First-principles data

transition-state theory on rev-vdW-DF2//r2SCAN+rVV10 run on bare GaSb(110), etch step NF3(g) → F (on 1 Ga) + NF2 (on 1 Sb) (NF3 breaking its N-F bond), 1.58 nm² cell (remark: not checked against measurements) finished: log base 10 of the number of barrier crossings per second per open site from the gas at 25 °C and 1 Torr = 3.6, log base 10 of the number of barrier crossings per second per open site from the gas at 250 °C and 1 Torr = 3.2, log base 10 of the number of barrier crossings per second per open site from the gas at 600 °C and 1 Torr = 3.2
r2SCAN meta-GGA run on GaAs in F-43m, O_i at the Ga core of the vacancy-type Frank partial, (111) stacking fault bounded by a 1/3⟨111⟩ partial running along ⟨110⟩, minimum-energy core found, linear defect density 1 per 16.0 Å finished: d_NN(O), bulk, q = 0 = 1.75 Å, q_Löwdin(O), bulk, defect charge 0 = -0.73 e, V_rel in bulk (charge state 0) = 13.2 Å^3
r2SCAN+rVV10//rev-vdW-DF2 run on elementary step cod* → cyclo[CH2CH2CHCHCH2CHCHCH]* + H* on the Rh(100) surface, cod: 1,5-cyclooctadiene (remark: the same calculation in rev-vdW-DF2 missed its lab check) finished: transition-state energy relative to the adsorbed reactant = 0.08 eV, E_TS − E(gas-phase reactant) = -2.73 eV
HSE06 on r2SCAN geometries run on amorphous 2:3:1 indium-gallium-zinc oxide, O atom (neighbours Ga at 1.92 Å (which has 4 O), Zn at 1.98 Å (4 O), In at 2.13 Å (5 O), Ga at 2.17 Å (5 O); 2.05 Å from the defect) at an O vacancy with one H 3.4 Å away (charge 0; as H on metal; the missing O was bonded to 2 In and 2 Ga; the metals nearest to the vacant site are In at 2.2 Å, In at 2.3 Å, Zn at 2.4 Å, In at 2.7 Å and Ga at 3.2 Å) (remark: a learned potential made the glass; this form is never the stable one in HSE06) finished: spin-up minus spin-down s-electron count in the atomic PAW sphere = 0.006 electrons, p-electron spin moment of the atom within its PAW sphere = 0.026 electrons
transition-state theory with Eckart tunneling on r2SCAN-D4//ωB97X-D3(BJ) run on vapor-phase ligand metathesis of SnCl4 with GeH4 giving SnHCl3 and GeH3Cl (remark: not checked against measurements) finished: log10(k_∞/cm³ molecule⁻¹ s⁻¹) at 100 °C = -31.2, log10(k_∞/cm³ molecule⁻¹ s⁻¹) at 200 °C = -27.3, log10(k_∞/cm³ molecule⁻¹ s⁻¹) at 300 °C = -24.7, log10(k_∞/cm³ molecule⁻¹ s⁻¹) at 400 °C = -22.8
HSE06 on r2SCAN geometries run on amorphous InGaZnO4, Ga atom (bonded to 5 O; to 6 O without the defect; 3.64 Å from the defect) at an O vacancy holding one H (charge -1; as H on metal; the missing O was bonded to 1 Ga and 3 Zn; nearest metals Zn at 1.6 Å, Zn at 1.8 Å, Ga at 1.9 Å, Zn at 2.0 Å and In at 3.4 Å) (remark: such values missed their lab check; a learned potential made the glass; metals trap two of the electrons, and in HSE06 such forms are almost never as stable as charge +1) finished: C_Q (e²qQ/h) of ⁷¹Ga = 15.6 MHz
HSE06 (partly with r2SCAN force constants) + T-matrix and Boltzmann transport run on 3C-SiC in F-43m, Cl on C's site, charge +2, 1 unpaired electron, no free-carrier scattering, 1e20 defects/cm³ (remark: the same calculation in r2SCAN missed its lab check on dopants that give free carriers; the defect's scattering is probably a little low; leaves out scattering by the defect's spin or reorientation; from a small supercell, whose images affect the defect strongly) finished: mean phonon-defect scattering rate at 2 THz (force-constant perturbation only) = 0.15 ns⁻¹, mean phonon-defect scattering rate at 3 THz (force-constant perturbation only) = 0.95 ns⁻¹, mean phonon-defect scattering rate at 4 THz (force-constant perturbation only) = 4.4 ns⁻¹, mean phonon-defect scattering rate at 6 THz (force-constant perturbation only) = 110 ns⁻¹, mean phonon-defect scattering rate at 8 THz (force-constant perturbation only) = 140 ns⁻¹, mean phonon-defect scattering rate at 12 THz (force-constant perturbation only) = 99 ns⁻¹
r2SCAN+rVV10 run on BiSbTe3 in P2/m, vanadium substitutional on Bi, atomically ordered alloy finished: Q_Bader(V), q = 0 = 1.17 e, Q_Bader(V), q = -1 = 1.07 e
r2SCAN+rVV10//rev-vdW-DF2 run on CH3O on CH2CHCHCH2/Ru(0001) at a precoverage of 2.0 CH2CHCHCH2/nm², supercell area of 1.02 nm² (remark: the same calculation in rev-vdW-DF2 missed its lab check on clean surfaces) finished: E_f [CH4(g)/H2O(g)/H2(g) reference] = 0.59 eV, adsorption energy penalty vs. the clean surface (positive = weaker binding) = 0.27 eV
DD-RSH-CAM run on YAl3N4 in Cm, Ba substitutional on Y, atomically ordered alloy (remark: this method missed its lab check on levels) finished: 300 K emission peak width (FWHM) for capture of a CBM electron by the 0 charge state = 0.58 eV
optB86b-vdW run on parallel bilayer of MoSi2N4 in AbBcBbA AbBcBbA stacking, strain: -4% biaxial, stacking order: bottom → top, anions: uppercase (remark: not checked against measurements) finished: ΔE w.r.t. AbBcBbA BcCaCcB stacking = 45.11 meV per unit cell, spacing of the atomic planes bounding the van der Waals gap = 3.367 Å
r2SCAN meta-GGA run on beta-Ga2O3, pair made of a Cl substitutional on O and a Fe substitutional on Ga, lowest-energy structure taken separately for each charge (remark: the supercell may bias an open shell's anisotropy; not checked against measurements) finished: rate of change of formation energy with (001) in-plane biaxial tensile strain at charge 0 = -180 meV/%, formation energy change per unit tensile strain under [100] uniaxial stress, defect charge 0 = -29 meV/%
HSE06 hybrid DFT run on wurtzite BeO in P6_3mc, Be-vacancy-assisted migration of Be-site In, path: the lowest for long-range travel within one plane, charge -1 (remark: a rival form or path lies close; not checked against measurements) finished: lowest principal component of the activation elastic dipole tensor, transition state minus the orientation average of the ground state (positive if the crystal expands) = -2.4 eV, second-largest eigenvalue of the migration dipole tensor P_sad − ⟨P_gs⟩, ground state averaged over its orientations, positive sign for dilation = 2.4 eV, largest eigenvalue of ΔP_ij = P_ij(saddle) − ⟨P_ij(ground state)⟩ averaged over orientations (positive for lattice expansion) = 12.6 eV
r2SCAN+rVV10//rev-vdW-DF2 run on the reaction CH3OH* → CH3* + OH* on Si-terminated Mo5Si3(110) (remark: the same calculation in rev-vdW-DF2 missed its lab check; a structure isn't fully relaxed) finished: transition-state energy relative to the adsorbed reactant = 0.90 eV, E_TS − E(gas-phase reactant) = 0.12 eV
RPBE run on Mn substituting for Al at the coincidence interface of Al-terminated θ-CuAl2(001) with TiN(001), one solute atom per 0.72 nm², matched at 1:4 surface cells, rotated by 0°, TiN strained by 0.3% and 0.3% (remark: the same calculation in r2SCAN missed its lab check; an idealized interface, with no sites tried inside the TiN) finished: change in ideal work of separation per segregant atom, Rice-Wang thermodynamic model, segregant on the CuAl2 fracture surface (negative if embrittling) = 0.20 eV
r2SCAN meta-GGA run on silicon-doped GaSb (F-43m) with a dopant concentration of 5.5×10²⁰ atoms/cm³ (3.12% of the antimony replaced), periodically repeated neutral impurities, r2SCAN+rVV10 lattice of the pure host (remark: not checked against measurements) finished: calculated bandgap shift caused solely by the dopants' lattice strain = 0.069 eV
RPBE on rescaled r2SCAN geometries run on Ta in P4_2/mnm, B bound to a monovacancy, minimum-energy site among the crystallographically distinct Ta positions (remark: not checked against measurements) finished: log₁₀ c_v for 50% B trapping at 100 °C (c_v in vacancies per host atom) = -23.4, log₁₀ c_v for 50% B trapping at 400 °C (c_v in vacancies per host atom) = -13.6, log₁₀ c_v for 50% B trapping at 800 °C (c_v in vacancies per host atom) = -9.2
LAK on r2SCAN geometries run on amorphous 1:1:2 indium-gallium-zinc oxide, H atom (neighbours Ga at 1.65 Å (which has 3 O), Zn at 1.87 Å (3 O); nearest O at 2.81 and 2.92 Å) at an O vacancy holding one H (charge +1; as H on metal; the missing O was bonded to 1 Ga and 2 Zn; nearest metals Ga at 1.9 Å, Zn at 1.9 Å, Zn at 2.5 Å, Ga at 3.3 Å and Zn at 3.4 Å) (remark: such values missed their lab check, which had only other elements; a learned potential made the glass) finished: ²H QCC (C_Q) = 0.067 MHz, EFG tensor asymmetry = 0.22
PBEsol on HSE06 geometries run on zinc-blende GaP in F-43m, Sb on Ga's site, charge -1, spin 1/2, about C3v symmetry, nucleus: Sb with 3 P at 2.59 Å, part of the defect and with the most spin finished: ¹²¹Sb quadrupolar coupling constant C_Q = 272 MHz, atomic spin population (Voronoi partitioning) = 0.263 electrons
PBEsol ΔSCF on r2SCAN+rVV10 geometries run on adsorbate-free Ge(100) with buckled Ge-Ge dimers in a p(2×2) arrangement, Cl atom (bonded to Ge of the surface) of reacted Si2Cl6 (split into Cl5Si2 (on Ge) and Cl (on Ge)), surface coverage 0.78 nm⁻² (remark: not checked against measurements; other products may be lower) finished: Cl 2p3/2 XPS chemical shift referenced to the Cl atom bonded to Si in the free Si2Cl6 molecule = -3.35 eV
r2SCAN+rVV10 run on unsupported (100) film of bct (P42/mnm) GaN, 6 cation layers thick, Miller indices referred to a 5.5 × 5.5 × 3.2 Å cell, 2×1 surface cell, 4 H2O adsorbed per 35 Å² cell on each surface (remark: not checked against measurements) finished: ΔE vs. bulk WZ (P63mc) + free H2O at 0 K = -146.1 meV per cation, energy of the parent crystal relative to bulk wurtzite (P63mc) = 125.9 meV per cation
r2SCAN+rVV10 run on organosilicate glass (SiCOH) with one methyl group to three Si (modelled as Si30C10O55H30), reaction Si-O + CH3OH → Si-OCH3 + H-O of one molecule with one Si-O bond, at one 1.62 Å bond picked as typical, with the attacked Si bonded to 4 O, and the leaving O to 2 Si at an angle of 136° to the bond, at the transition state (remark: the glass is a bond-switching model; the highest of 2 saddles) finished: imaginary frequency (rest of the glass fixed) = 852 cm^-1, d(Si–O) between the attacked and leaving atoms = 1.83 Å, d(Si–O) between the attacked atom and the O from the molecule = 1.79 Å, distance between the O of the molecule and the transferred H = 1.26 Å, d(O_leaving–H_transferred) = 1.17 Å
LAK on r2SCAN geometries run on amorphous In-Ga-Zn oxide (In:Ga:Zn = 2:1:3), O atom (bonded to 2 Ga and 1 Zn; 2.61 Å from the defect) at an O vacancy holding one H (charge -1; as H on metal; the missing O was bonded to 2 In and 2 Zn; nearest metals In at 1.4 Å, In at 2.3 Å, Zn at 2.4 Å, Zn at 3.1 Å and Zn at 3.1 Å) (remark: such values missed their lab check; a learned potential made the glass; it may ionize in a larger cell; metals trap two of the electrons, and in HSE06 such forms are almost never as stable as charge +1) finished: nuclear quadrupole coupling constant C_Q of ¹⁷O = 5.47 MHz
DFT (PBEsol) run on α-In2Se3-type single layer of AlInS2Se whose five atomic planes run S, Al, Se, In, S from the bottom up, polar form = fourfold metal below, reversed form = fourfold metal above, evaluated at the polar form's lattice (remark: not checked against measurements) finished: relative energy with respect to the polar structure = -27.20 meV per 5-atom cell, change in electrostatic potential from the vacuum below to the vacuum above = 1.460 V
r2SCAN ΔSCF on HSE06 geometries run on SiO2 on Si(001) (model 3), Si atom (bonded to 2 O at 1.64 Å, 1 N at 1.68 Å and 1 Si at 2.29 Å; bonded to the added N; 0.6 Å into the Si from the interface) at a regular Si-Si bond with added NH (charge 0; 1.2 Å into the Si from the interface) in a stack (remark: atoms' shifts narrowly missed their lab check; one small model of the interface; the frozen core made Si's shifts 12% too large in test molecules) finished: Si 2p binding energy minus its mean over interior atoms of the silicon without the defect = 2.05 eV
r2SCAN on HSE06 geometries run on cubic BN, Mn substitutional on B, charge +1, spin 1/2, about D2d symmetry, nucleus: B with 4 N at 1.56 Å, 5.12 Å from the atom with the most spin, mean of 4 alike (remark: in a test radical the isotropic part was over 25% off the all-electron value) finished: isotropic ¹¹B hyperfine coupling constant = 0.61 MHz, axial part b of the boron-11 hyperfine tensor (where A∥ = a + 2b) = 0.19 MHz
PBEsol on HSE06 geometries run on baddeleyite-type HfO2, pair made of a Ba substitutional on Hf and an O vacancy, charge -1, spin 1/2, on the O site with 3 Hf at a mean 2.08 Å, about C1 symmetry, nucleus: Hf with 7 O at 2.03 to 2.26 Å, 3.5 Å from the atom with the most spin (remark: hardly checked against measurements for such a metal; the orbital term is left out, and may be large; the isotropic part lacks core polarization) finished: isotropic hyperfine coupling constant of ¹⁷⁷Hf = 21.5 MHz, ¹⁷⁷Hf anisotropic hyperfine parameter b (A∥ = a + 2b) = 0.84 MHz
PBEsol on HSE06 geometries run on HfZrO4 in Pc, pair made of an Y substitutional on Zr and an O vacancy, ferroelectric orthorhombic phase with alternating (001) planes of Hf and Zr, q = 0, S = 1/2, at the O site neighboring 1 Hf and 2 Zr at 2.11 Å on average, near-C1 symmetry finished: spin population summed over all Hf atoms = 0.26 electrons, spin population summed over all O atoms = 0.35 electrons, spin population summed over all Y atoms = 0.19 electrons, spin population summed over all Zr atoms = 0.20 electrons
ωB97X-D3(BJ) run on gaseous RhH(acac)(SH), acac: acetylacetonate finished: dipole moment μ = 4.92 D
optB88-vdW//rev-vdW-DF2 run on NH2/Mo(321) with 1.8 acac nm⁻² preadsorbed, 1.67 nm² cell, acac: acetylacetonate (remark: the same calculation in rev-vdW-DF2 missed its lab check on clean surfaces; the layer has a lower arrangement that the search missed; the clean surface's cell may differ in width) finished: adsorption energy penalty vs. the clean surface (positive = weaker binding) = 0.05 eV
ωB97X-D3(BJ) run on post-reaction complex of the ligand exchange TaH2(CH3)Cl2 + SiH4 → TaH3Cl2 + SiH3CH3 in the gas phase, spin singlet finished: Ta–C distance (bond broken in the reaction) = 4.03 Å, MBO(Ta–C) for the bond broken during the reaction = 0.00, Si–H distance (bond broken in the reaction) = 2.12 Å, MBO(Si–H) for the bond broken during the reaction = 0.16, distance between the Ta and H atoms that become bonded in the reaction = 1.77 Å, Mayer bond order of the Ta–H bond formed in the reaction = 0.76
r2SCAN meta-GGA run on amorphous In-Zn-O with In:Zn = 1:5, Zn atom (bonded to 4 O; to 5 O without the defect; 2.26 Å from the defect) at an O vacancy (charge +2; the missing O was bonded to 4 Zn; nearest metals Zn at 1.9 Å, Zn at 1.9 Å, Zn at 2.1 Å, Zn at 2.3 Å and Zn at 3.4 Å) (remark: such values missed their lab check; a learned potential made the glass; includes a lasting rearrangement of the glass) finished: ⁶⁷Zn quadrupole coupling C_Q (eQV_zz/h) = 36.7 MHz, EFG tensor asymmetry = 0.67